Simulation summary

With PW91, we obtain for a (001)-oriented surface of tetragonal Lu1 Na1 O2 (I4_1/amd) (10.1 Å film) an ionization potential (IP) of 4.29 eV. With PBEsol+D3(BJ), we obtain for a two-dimensional crystal of monoclinic S1 Se1 Sn1 (Cm) (1 layer) (remark: doubtful) an ionization potential (IP) of 6.08 eV. Calculations on a (0001)-oriented surface of hexagonal Na3Sb (19.1 Å film) with SCAN yield an ionization potential (IP) of 2.87 eV. Experimentally, Na3Sb (P63/mmc) has an ionisation energy of 3.1 eV (film, photoelectric threshold energy, photoemission threshold). Calculations on a two-dimensional crystal of rhombohedral Bi2 S1 Te2 (R3m) (2 layers) with LDA (remark: doubtful) yield an ionization potential (IP) of 4.82 eV. Calculations on a (110)-oriented surface of tetragonal Al1 In1 N2 (I-42d) (8.3 Å film) with rev-vdW-DF2 yield an ionization potential (IP) of 5.43 eV. With PBE+D3(BJ), we obtain for a sheet of WMoO4 (Cm) (2 layers) an ionization potential (IP) of 6.38 eV. With PBE, we obtain for a (110) film of GaAs (about 8 Å thick, with Sb for the outermost As) an ionization potential (IP) of 4.29 eV. With BLYP, we obtain for a (11-20)-oriented surface of hexagonal WO3 (P6/mmm) (8.6 Å film) an ionization potential (IP) of 6.61 eV. With r2SCAN, we obtain for neutral antisite S on the Se sublattice (S_Se) in a sheet of S3 Se1 Sn2 (36-atom cell) an ionization potential (IP) of 6.85 eV. With LDA, we obtain for a two-dimensional crystal of rhombohedral Ge1 I2 (R-3m) (1 layer) an ionization potential (IP) of 5.85 eV. Calculations on a (010)-oriented surface of orthorhombic Al1 B1 N2 (Pmc2_1) (20.1 Å film) with HSE06 yield an ionization potential (IP) of 6.01 eV. With PBE, we obtain for a (001)-oriented surface of orthorhombic Ag2 Ba1 S4 Sn1 (I222) (12.5 Å film) an ionization potential (IP) of 4.98 eV.